Simulation summary

## ZrO2 in the amorphous state, one He atom, at the bottleneck of one simulation cell, within a ring of 4 Zr and 4 O, centered 1.54 Å from the nearest atom of the unperturbed glass, shortest contact He···O 1.93 Å
PBE0-D3(BJ) on r²SCAN+rVV10 geometries results
remark: not checked against measurements; a learned potential made the glass; bonds of the glass change
ETS − E_gas for permeation (TS: highest point of the easiest path through the glass, gas: free-gas reference state): 2.23 eV
energy barrier for diffusion along the easiest path through the glass (highest point minus lowest-energy site): 2.05 eV

## densified a-SiO2, one CO2 molecule, at the bottleneck of one simulation cell, within a ring of 8 Si and 8 O, centered 1.85 Å from the nearest atom of the unperturbed glass, shortest contact C···O 2.39 Å
r²SCAN on r²SCAN+rVV10 geometries results
remark: not checked against measurements; the glass is a bond-switching model
ETS − E_gas for permeation (TS: highest point of the easiest path through the glass, gas: free-gas reference state): 2.43 eV
energy barrier for diffusion along the easiest path through the glass (highest point minus lowest-energy site): 2.15 eV

## amorphous TiO2, one Ne atom, at one cell's bottleneck, in a ring of 5 Ti and 5 O atoms, centred 1.34 Å from the nearest atom of the undisturbed glass, closest contact Ne to O 2.27 Å
PBE0-D3(BJ) on r²SCAN+rVV10 geometries results
remark: not checked against measurements; a learned potential made the glass; bonds of the glass change; the top is approximate, as no saddle converged
ETS − E_gas for permeation (TS: highest point of the easiest path through the glass, gas: free-gas reference state): 2.11 eV
energy barrier for diffusion along the easiest path through the glass (highest point minus lowest-energy site): 1.81 eV

## a-C:H with a hydrogen content of 36 at.% (simulation cell C96H54), one He atom, bottleneck of one simulation box, all-C ring of size 23, nearest atom of the unperturbed glass 1.66 Å from the center, minimum guest–host separation r(He···H) = 1.74 Å
rev-vdW-DF2 on r²SCAN+rVV10 geometries results
remark: not checked against measurements; the glass is a bond-switching model
ETS − E_gas for permeation (TS: highest point of the easiest path through the glass, gas: free-gas reference state): 0.56 eV
energy barrier for diffusion along the easiest path through the glass (highest point minus lowest-energy site): 0.55 eV

## Si27C18O45H54 model of organosilicate glass (SiCOH) with a methyl-to-silicon ratio of 2:3, one Cl2 molecule, at the bottleneck in one periodic cell, closest contact 2.40 Å between Cl of the gas and H of the glass, opening centred 1.57 Å from the nearest atom of the undisturbed structure
r²SCAN+rVV10 results
remark: not checked against measurements; the glass is a bond-switching model; for the intact gas, which may also react with the glass
ETS − E_gas for permeation (TS: highest point of the easiest path through the glass, gas: free-gas reference state): 0.26 eV
energy barrier for diffusion along the easiest path through the glass (highest point minus lowest-energy site): 0.70 eV
change in the permeation barrier due to zero-point motion: 0.03 eV

## H12Si108 model of a-Si:H with 10% H, one HCl molecule, one cell's permeation bottleneck, inside a ring of 11 Si, center 1.25 Å from the nearest original glass atom position, tightest contact 1.99 Å from H to H
r²SCAN on r²SCAN+rVV10 geometries results
remark: not checked against measurements; a learned potential made the glass; for the intact gas, which may also react with the glass
ETS − E_gas for permeation (TS: highest point of the easiest path through the glass, gas: free-gas reference state): 3.18 eV
energy barrier for diffusion along the easiest path through the glass (highest point minus lowest-energy site): 2.55 eV

## Si3N4 in the amorphous state, one He atom
PBE0-D3(BJ) on r²SCAN+rVV10 geometries results
remark: not checked against measurements; a learned potential made the glass
overall permeation barrier along the optimal minimum-energy path (MEP) through the glass, referenced to the isolated gas species (5-cell median): 2.12 eV
median Ea for diffusion (highest transition state on the easiest route through the glass vs. the most stable site, n = 5 cells): 2.00 eV

## phosphosilicate glass (PSG) with P:Si = 1:8 (Si32P4O74 model), one NH3 molecule, passing through one cell's bottleneck, a ring of 11 Si, 1 P and 12 O, centre 1.79 Å from the closest atom of the undisturbed matrix, closest approach of N to Si 1.94 Å
PBE0-D3(BJ) on r²SCAN+rVV10 geometries results
remark: not checked against measurements; the glass is a bond-switching model
ETS − E_gas for permeation (TS: highest point of the easiest path through the glass, gas: free-gas reference state): 0.09 eV
energy barrier for diffusion along the easiest path through the glass (highest point minus lowest-energy site): 0.77 eV

## Si4O5N2 in the amorphous state, one CO2 molecule, diffusion bottleneck of a single cell, in an Si8N4O4 ring, centered 1.93 Å from the closest atom of the guest-free glass, closest contact d(C–O) = 2.29 Å
r²SCAN+rVV10 results
remark: not checked against measurements; a learned potential made the glass; for the intact gas, which may also react with the glass
ETS − E_gas for permeation (TS: highest point of the easiest path through the glass, gas: free-gas reference state): 2.72 eV
energy barrier for diffusion along the easiest path through the glass (highest point minus lowest-energy site): 3.12 eV
change in the permeation barrier due to zero-point motion: 0.06 eV

## amorphous sp²-bonded BN, one He atom, at one cell's bottleneck, in a ring of 6 B and 6 N atoms, centred 1.81 Å from the nearest atom of the undisturbed glass, closest contact He to N 2.02 Å
r²SCAN+rVV10 results
remark: not checked against measurements; the glass is a bond-switching model
ETS − E_gas for permeation (TS: highest point of the easiest path through the glass, gas: free-gas reference state): 1.61 eV
energy barrier for diffusion along the easiest path through the glass (highest point minus lowest-energy site): 1.66 eV
change in the permeation barrier due to zero-point motion: 0.10 eV

## Si36F8O68 model of FSG (SiOF) containing 7 atom % F, one Cl2 molecule, at the diffusion-path bottleneck for a single cell, surrounding ring of 12 Si and 12 O, nearest atom of the undisturbed glass 2.47 Å from the centre, closest gas–glass pair Cl–F at 2.77 Å
r²SCAN+rVV10 results
remark: not checked against measurements; the glass is a bond-switching model
ETS − E_gas for permeation (TS: highest point of the easiest path through the glass, gas: free-gas reference state): 0.38 eV
energy barrier for diffusion along the easiest path through the glass (highest point minus lowest-energy site): 0.92 eV
change in the permeation barrier due to zero-point motion: 0.03 eV

## BPSG (Si28B6P4O75 model, Si:B:P = 14:3:2), one H2O molecule, bottleneck in one cell, ring of 6 Si + 3 B + 1 P + 10 O, center 1.98 Å from the closest atom of the pristine glass, closest contact d(H–O) = 1.77 Å
PBE0-D3(BJ) on r²SCAN+rVV10 geometries results
remark: not checked against measurements; the glass is a bond-switching model
ETS − E_gas for permeation (TS: highest point of the easiest path through the glass, gas: free-gas reference state): 0.22 eV
energy barrier for diffusion along the easiest path through the glass (highest point minus lowest-energy site): 0.92 eV

## a-SiOC (9 at.% C, H-free, Si42C10O64 supercell), one Ne atom, at the bottleneck of one simulation cell, within a ring of 9 Si and 9 O, centered 2.44 Å from the nearest atom of the unperturbed glass, shortest contact Ne···O 2.49 Å
PBE0-D3(BJ) on r²SCAN+rVV10 geometries results
remark: not checked against measurements; the glass is a bond-switching model
ETS − E_gas for permeation (TS: highest point of the easiest path through the glass, gas: free-gas reference state): 0.11 eV
energy barrier for diffusion along the easiest path through the glass (highest point minus lowest-energy site): 0.19 eV

## organosilica glass (SiCOH) with Si:CH3 = 3:1 (model composition Si30C10O55H30), one Kr atom, at the diffusion-path bottleneck for a single cell, surrounding ring of 12 Si and 12 O, nearest atom of the undisturbed glass 1.58 Å from the centre, closest gas–glass pair Kr–H at 2.65 Å
PBE0-D3(BJ) on r²SCAN+rVV10 geometries results
remark: not checked against measurements; the glass is a bond-switching model
ETS − E_gas for permeation (TS: highest point of the easiest path through the glass, gas: free-gas reference state): 0.71 eV
energy barrier for diffusion along the easiest path through the glass (highest point minus lowest-energy site): 1.03 eV

## hydrogenated amorphous SiC with 42 atomic percent hydrogen (simulated as Si40C44H60), one HCl molecule, bottleneck geometry for a single cell: centre to nearest atom of the empty glass 1.55 Å, shortest guest–glass separation H···H 1.39 Å
rev-vdW-DF2 on r²SCAN+rVV10 geometries results
remark: not checked against measurements; the glass is a bond-switching model; for the intact gas, which may also react with the glass
ETS − E_gas for permeation (TS: highest point of the easiest path through the glass, gas: free-gas reference state): 1.43 eV
energy barrier for diffusion along the easiest path through the glass (highest point minus lowest-energy site): 1.51 eV

## Nb2O5 in the amorphous state, one Ar atom
rev-vdW-DF2 on r²SCAN+rVV10 geometries results
remark: not checked against measurements; a learned potential made the glass; in some cells the top is approximate, as no saddle converged
overall permeation barrier along the optimal minimum-energy path (MEP) through the glass, referenced to the isolated gas species (5-cell median): 2.30 eV
median Ea for diffusion (highest transition state on the easiest route through the glass vs. the most stable site, n = 5 cells): 2.19 eV

## carbon-bridged OSG (SiCOH) with bridging CH2:O = 1:3 (model Si32C16O48H32), one Ar atom, in the ring of 8 Si, 3 C and 5 O atoms forming one cell's bottleneck, centered 1.76 Å from the closest atom of the undeformed glass, with a closest contact of 2.32 Å between Ar and H
PBE0-D3(BJ) on r²SCAN+rVV10 geometries results
remark: not checked against measurements; the glass is a bond-switching model
ETS − E_gas for permeation (TS: highest point of the easiest path through the glass, gas: free-gas reference state): 0.61 eV
energy barrier for diffusion along the easiest path through the glass (highest point minus lowest-energy site): 0.80 eV

## amorphous Ga2O3, one H2 molecule, at one cell's bottleneck, in a ring of 5 Ga and 5 O atoms, centred 1.68 Å from the nearest atom of the undisturbed glass, closest contact H to O 1.93 Å
r²SCAN+rVV10 results
remark: not checked against measurements; a learned potential made the glass; bonds of the glass change; for the intact gas, which may also react with the glass
ETS − E_gas for permeation (TS: highest point of the easiest path through the glass, gas: free-gas reference state): 2.11 eV
energy barrier for diffusion along the easiest path through the glass (highest point minus lowest-energy site): 2.05 eV
change in the permeation barrier due to zero-point motion: 0.17 eV

## amorphous Si28B24N54C8H10 cell representing SiBCN with 8 at.% H, one N2 molecule, at the bottleneck in one periodic cell, closest contact 1.77 Å between N of the gas and H of the glass, opening centred 1.69 Å from the nearest atom of the undisturbed structure
rev-vdW-DF2 on r²SCAN+rVV10 geometries results
remark: not checked against measurements; the glass is a bond-switching model; for the intact gas, which may also react with the glass; what the saddle joins is unconfirmed; the top is approximate, as no saddle converged
ETS − E_gas for permeation (TS: highest point of the easiest path through the glass, gas: free-gas reference state): 0.76 eV
energy barrier for diffusion along the easiest path through the glass (highest point minus lowest-energy site): 1.06 eV

## amorphous SiOCN with 11% H (modelled as Si40O40N18C10H14), one triplet O2 molecule, at one cell's bottleneck, in a ring of 7 Si, 2 N and 5 O atoms, centred 1.73 Å from the nearest atom of the undisturbed glass, closest contact O to O 2.37 Å
rev-vdW-DF2 on r²SCAN+rVV10 geometries results
remark: not checked against measurements; the glass is a bond-switching model; the search can miss sites where the gas takes an electron or reacts
ETS − E_gas for permeation (TS: highest point of the easiest path through the glass, gas: free-gas reference state): 1.73 eV
energy barrier for diffusion along the easiest path through the glass (highest point minus lowest-energy site): 2.00 eV

## Al2SiO5 in the amorphous state, one H2 molecule
r²SCAN+rVV10 results
remark: not checked against measurements; a learned potential made the glass
overall permeation barrier along the optimal minimum-energy path (MEP) through the glass, referenced to the isolated gas species (5-cell median): 1.28 eV
E_perm incl. ZPE (top of easiest path through the glass vs. free gas, median of 5 cells): 1.44 eV

## amorphous Si2N2O, one N2 molecule, at one cell's bottleneck, in a ring of 8 Si, 6 N and 2 O atoms, centred 1.54 Å from the nearest atom of the undisturbed glass, closest contact N to O 2.27 Å
r²SCAN on r²SCAN+rVV10 geometries results
remark: not checked against measurements; a learned potential made the glass; for the intact gas, which may also react with the glass
ETS − E_gas for permeation (TS: highest point of the easiest path through the glass, gas: free-gas reference state): 4.74 eV
energy barrier for diffusion along the easiest path through the glass (highest point minus lowest-energy site): 3.82 eV

## amorphous SiOₓ with x = 1.75 (modelled as Si40O70), one H2 molecule, at one cell's bottleneck, in a ring of 8 Si and 7 O atoms, centred 2.58 Å from the nearest atom of the undisturbed glass, closest contact H to O 2.63 Å
r²SCAN on r²SCAN+rVV10 geometries results
remark: not checked against measurements; the glass is a bond-switching model
ETS − E_gas for permeation (TS: highest point of the easiest path through the glass, gas: free-gas reference state): 0.18 eV
energy barrier for diffusion along the easiest path through the glass (highest point minus lowest-energy site): 0.23 eV

## HfO2 in the amorphous state, one Ne atom, at the bottleneck in one periodic cell, closest contact 2.22 Å between Ne of the gas and O of the glass, opening centred 1.31 Å from the nearest atom of the undisturbed structure
rev-vdW-DF2 on r²SCAN+rVV10 geometries results
remark: not checked against measurements; a learned potential made the glass; bonds of the glass change; the gas only turns or shifts at the saddle; a lower path may be missing
ETS − E_gas for permeation (TS: highest point of the easiest path through the glass, gas: free-gas reference state): 3.21 eV
energy barrier for diffusion along the easiest path through the glass (highest point minus lowest-energy site): 2.00 eV

## Al2O3 in the amorphous state, one N2 molecule, at the bottleneck in one periodic cell, closest contact 1.89 Å between N of the gas and Al of the glass, opening centred 1.65 Å from the nearest atom of the undisturbed structure
r²SCAN on r²SCAN+rVV10 geometries results
remark: not checked against measurements; a learned potential made the glass; bonds of the glass change; for the intact gas, which may also react with the glass; the gas only turns or shifts at the saddle; the gas is partly an ion, which semilocal DFT favours; a lower path may be missing
ETS − E_gas for permeation (TS: highest point of the easiest path through the glass, gas: free-gas reference state): 5.76 eV
energy barrier for diffusion along the easiest path through the glass (highest point minus lowest-energy site): 4.86 eV

## a-SiCN:H (39 at.% H, Si36N22C28H54), one CH4 molecule, bottleneck geometry for a single cell: centre to nearest atom of the empty glass 1.97 Å, shortest guest–glass separation H···H 1.70 Å
rev-vdW-DF2 on r²SCAN+rVV10 geometries results
remark: not checked against measurements; the glass is a bond-switching model
ETS − E_gas for permeation (TS: highest point of the easiest path through the glass, gas: free-gas reference state): 0.82 eV
energy barrier for diffusion along the easiest path through the glass (highest point minus lowest-energy site): 0.99 eV